| formula | space group | functional | result |
|---|---|---|---|
| CuCoZnGa | F-43m | MACE-MPA-0 (machine-learned potential) | shear modulus (Hill average) 37.09 GPa; Young's modulus (Hill average) 102.3 GPa; elastic constant C11 152.1 GPa; elastic constant C12 135.9 GPa; elastic constant C44 88.61 GPa; Poisson's ratio (Hill average) 0.379 |
| ordered PtSi$_{0.25}$Ge$_{0.75}$ | Pm | PET-OMAD-S (machine-learned potential) | shear modulus (Hill average) 54.97 GPa; Young's modulus (Hill average) 148.5 GPa; highest zone-centre vibration of the computed cell 365.6 cm⁻¹; energy of mixing from PtSi and PtGe in the Pnma structure 3.426 meV/atom; Poisson's ratio (Hill average) 0.351; longitudinal speed of sound in a polycrystal 4.219 km/s |
| Hf3NbC2N2 | P4mm | MACE-MPA-0 (machine-learned potential) | shear modulus (Hill average) 153.0 GPa; Young's modulus (Hill average) 386.6 GPa; elastic constant C11 495.9 GPa; elastic constant C12 200.8 GPa; elastic constant C13 147.3 GPa; elastic constant C33 473.9 GPa |
| ScZrSi2Sb2 | P4mm | PET-MAD-S 1.6 (machine-learned potential) | shear modulus (Hill average) 66.69 GPa; Young's modulus (Hill average) 160.5 GPa; elastic constant C11 145.0 GPa; elastic constant C12 63.53 GPa; elastic constant C13 58.73 GPa; elastic constant C33 158.5 GPa |
| TaPtIn | F-43m | PET-OMat-S (machine-learned potential) | shear modulus (Hill average) 55.82 GPa; Young's modulus (Hill average) 149.6 GPa; elastic constant C11 219.3 GPa; elastic constant C12 124.7 GPa; elastic constant C44 62.32 GPa; Poisson's ratio (Hill average) 0.340 |
| BiSbTe$_{5}$ | Cm | rVV10 | shear modulus (Hill average) 8.38 GPa; Young's modulus (Hill average) 21.69 GPa; highest zone-centre vibration of the computed cell 156.2 cm⁻¹; energy of mixing from Sb2Te5 and Bi2Te5 in the C2/m structure 1.332 meV/atom; Poisson's ratio (Hill average) 0.295 |
| Ag$_{2}$ZnSiSTe$_{3}$ | Cm | PET-OMAD-S (machine-learned potential) | shear modulus (Hill average) 15.88 GPa; Young's modulus (Hill average) 43.08 GPa; Poisson's ratio (Hill average) 0.357; longitudinal speed of sound in a polycrystal 3.555 km/s; transverse speed of sound in a polycrystal 1.678 km/s; elastic Debye temperature 188.2 K |
| ordered In$_{0.2}$Al$_{0.8}$Sb$_{0.4}$P$_{0.6}$ | Cm | HSE06 hybrid DFT | shear modulus (Hill average) 39.68 GPa; Young's modulus (Hill average) 100.2 GPa; highest zone-centre vibration of the computed cell 432.9 cm⁻¹; energy of mixing from InAl4Sb5 and InAl4P5 in the Cm structure 49.94 meV/atom; Poisson's ratio (Hill average) 0.262; Vickers hardness (empirical estimate) 5.991 GPa |
| FrBe$_{2}$BO$_{3}$F$_{2}$ | R32 | PET-MAD-S 1.6+D3(BJ) (machine-learned potential) | shear modulus (Hill average) 35.51 GPa; Young's modulus (Hill average) 90.38 GPa; elastic constant C11 192.7 GPa; elastic constant C12 60.03 GPa; elastic constant C13 34.52 GPa; elastic constant C33 59.92 GPa |
| BaMg$_{3}$SnN$_{4}$ | Cm | DFT (PBEsol) | shear modulus (Hill average) 59.82 GPa; Young's modulus (Hill average) 150.4 GPa; Poisson's ratio (Hill average) 0.257; longitudinal speed of sound in a polycrystal 6.122 km/s; transverse speed of sound in a polycrystal 3.501 km/s |
| YAs$_{2}$P | Pm | PET-OMat-S (machine-learned potential) | shear modulus (Hill average) 44.54 GPa; Young's modulus (Hill average) 109.6 GPa; Poisson's ratio (Hill average) 0.230; longitudinal speed of sound in a polycrystal 4.917 km/s; transverse speed of sound in a polycrystal 2.910 km/s; elastic Debye temperature 346.3 K |
| Ni$_{2}$Al$_{2}$Ge | P-3m1 | MACE-MPA-0 (machine-learned potential) | shear modulus (Hill average) 74.66 GPa; Young's modulus (Hill average) 190.5 GPa; elastic constant C11 225.1 GPa; elastic constant C12 97.63 GPa; elastic constant C13 85.54 GPa; elastic constant C33 290.6 GPa |
| CdHg4Zn3Te8 | R3m | DFT (PBEsol) | shear modulus (Hill average) 16.39 GPa; Young's modulus (Hill average) 43.74 GPa; elastic constant C11 68.17 GPa; elastic constant C12 32.12 GPa; elastic constant C13 29.42 GPa; elastic constant C33 78.44 GPa |
| Ba$_{2}$Cu$_{2}$Cd$_{2}$S$_{5}$ | C2/m | PET-OMAD-S+D3(BJ) (machine-learned potential) | shear modulus (Hill average) 24.04 GPa; Young's modulus (Hill average) 61.29 GPa; Poisson's ratio (Hill average) 0.275; longitudinal speed of sound in a polycrystal 3.711 km/s; transverse speed of sound in a polycrystal 2.068 km/s; elastic Debye temperature 248.0 K |
| MgTiRhAl | F-43m | PET-OMAD-S (machine-learned potential) | shear modulus (Hill average) 53.41 GPa; Young's modulus (Hill average) 141.1 GPa; elastic constant C11 166.9 GPa; elastic constant C12 113.4 GPa; elastic constant C44 84.56 GPa; Poisson's ratio (Hill average) 0.321 |
| AlNbO$_{4}$ | Pnc2 | DFT (PBEsol) | shear modulus (Hill average) 80.32 GPa; Young's modulus (Hill average) 212.5 GPa; Poisson's ratio (Hill average) 0.323; longitudinal speed of sound in a polycrystal 7.792 km/s; transverse speed of sound in a polycrystal 3.986 km/s |
| Ta6Ni3Pt | Amm2 | PET-OMat-S (machine-learned potential) | shear modulus (Hill average) 49.14 GPa; Young's modulus (Hill average) 136.1 GPa; highest zone-centre vibration of the computed cell 202.0 cm⁻¹; energy of mixing from Ta3Ni2 and Ta3Pt2 in the I4/mmm structure 2.316 meV/atom; Poisson's ratio (Hill average) 0.385; longitudinal speed of sound in a polycrystal 4.146 km/s |
| ordered HgS$_{0.2}$Se$_{0.8}$ | I-4m2 | PET-MAD-S 1.6 (machine-learned potential) | shear modulus (Hill average) 12.06 GPa; Young's modulus (Hill average) 33.35 GPa; elastic constant C11 68.69 GPa; elastic constant C12 29.66 GPa; elastic constant C13 43.58 GPa; elastic constant C33 54.03 GPa |
| CsCl-type CaPd | Pm-3m | PET-OMAD-S (machine-learned potential) | shear modulus (Hill average) 18.71 GPa; Young's modulus (Hill average) 50.82 GPa; elastic constant C11 72.58 GPa; elastic constant C12 53.20 GPa; elastic constant C44 29.01 GPa; Poisson's ratio (Hill average) 0.358 |
| Ca$_{3}$S$_{2}$BrCl | Cm | PET-OMat-S (machine-learned potential) | shear modulus (Hill average) 16.46 GPa; Young's modulus (Hill average) 41.59 GPa; Poisson's ratio (Hill average) 0.263; longitudinal speed of sound in a polycrystal 4.490 km/s; transverse speed of sound in a polycrystal 2.545 km/s; elastic Debye temperature 277.5 K |
| HfGeSi$_{2}$O$_{8}$ | Immm | PET-OMAD-S (machine-learned potential) | shear modulus (Hill average) 136.3 GPa; Young's modulus (Hill average) 346.5 GPa; Poisson's ratio (Hill average) 0.271; longitudinal speed of sound in a polycrystal 8.233 km/s; transverse speed of sound in a polycrystal 4.614 km/s; elastic Debye temperature 724.2 K |
| Rb2SeO2F4 | I4/mmm | DFT (PBEsol) | shear modulus (Hill average) 8.04 GPa; Young's modulus (Hill average) 21.06 GPa; Poisson's ratio (Hill average) 0.310; longitudinal speed of sound in a polycrystal 2.782 km/s; transverse speed of sound in a polycrystal 1.460 km/s |
| Co$_{2}$Ni$_{4}$AlGe$_{5}$ | I4/mmm | PET-OMat-S (machine-learned potential) | shear modulus (Hill average) 15.85 GPa; Young's modulus (Hill average) 45.74 GPa; elastic constant C11 160.4 GPa; elastic constant C12 117.5 GPa; elastic constant C13 122.2 GPa; elastic constant C33 154.4 GPa |
| SnAg₂BeO₄ | I-4, No. 82 | MACE-MPA-0 (machine-learned potential) | shear modulus (Hill average) 17.40 GPa; Young's modulus (Hill average) 49.12 GPa; elastic constant C11 125.5 GPa; elastic constant C12 94.77 GPa; elastic constant C13 78.21 GPa; elastic constant C33 98.85 GPa |
| CaPtGeH | P4/nmm | MACE-MPA-0 (machine-learned potential) | shear modulus (Hill average) 32.61 GPa; Young's modulus (Hill average) 83.49 GPa; elastic constant C11 105.9 GPa; elastic constant C12 38.03 GPa; elastic constant C13 50.03 GPa; elastic constant C33 82.38 GPa |
| SrZnInAl2 | Imm2 | PET-OMAD-S (machine-learned potential) | shear modulus (Hill average) 33.59 GPa; Young's modulus (Hill average) 82.89 GPa; Poisson's ratio (Hill average) 0.234; longitudinal speed of sound in a polycrystal 4.468 km/s; transverse speed of sound in a polycrystal 2.634 km/s; elastic Debye temperature 309.8 K |
| CdLaYAl | F-43m | PET-MAD-S 1.6 (machine-learned potential) | shear modulus (Hill average) 26.80 GPa; Young's modulus (Hill average) 69.38 GPa; elastic constant C11 79.34 GPa; elastic constant C12 44.67 GPa; elastic constant C44 35.89 GPa; Poisson's ratio (Hill average) 0.294 |
| BaZrAs$_{2}$O$_{8}$ | P-3 | MACE-MPA-0+D3(BJ) (machine-learned potential) | shear modulus (Hill average) 21.43 GPa; Young's modulus (Hill average) 53.66 GPa; elastic constant C11 65.69 GPa; elastic constant C12 7.82 GPa; elastic constant C13 31.74 GPa; elastic constant C33 52.88 GPa |
| Cs2NaGaI4 | P2/m | PET-OMat-S (machine-learned potential) | shear modulus (Hill average) 5.28 GPa; Young's modulus (Hill average) 13.66 GPa; Poisson's ratio (Hill average) 0.294; longitudinal speed of sound in a polycrystal 2.176 km/s; transverse speed of sound in a polycrystal 1.175 km/s; elastic Debye temperature 108.2 K |
| In$_{6}$As$_{2}$PSb$_{3}$ | C2/m | PET-MAD-S 1.6 (machine-learned potential) | shear modulus (Hill average) 25.40 GPa; Young's modulus (Hill average) 66.46 GPa; highest zone-centre vibration of the computed cell 198.4 cm⁻¹; energy of mixing from In2AsSb and In2PSb in the R-3m structure 1.114 meV/atom; Poisson's ratio (Hill average) 0.308; longitudinal speed of sound in a polycrystal 3.671 km/s |
| Ga$_{2}$AlPSb$_{2}$ | I-4m2 | PET-MAD-S 1.6 (machine-learned potential) | shear modulus (Hill average) 33.73 GPa; Young's modulus (Hill average) 84.42 GPa; elastic constant C11 105.5 GPa; elastic constant C12 21.49 GPa; elastic constant C13 41.35 GPa; elastic constant C33 90.05 GPa |
| ordered Hf$_{1.5}$Zr$_{0.5}$BiP | P3m1 | PET-OMAD-S (machine-learned potential) | shear modulus (Hill average) 59.75 GPa; Young's modulus (Hill average) 153.0 GPa; elastic constant C11 167.9 GPa; elastic constant C12 73.22 GPa; elastic constant C13 99.49 GPa; elastic constant C33 168.1 GPa |